{"compound": "FePt(100) [P4/mmm] grown on ThS2(001) [Pnma]", "method": "r2SCAN+rVV10", "shortest distance across [Å]": 2.27, "interface dipole [eV]": 0.31}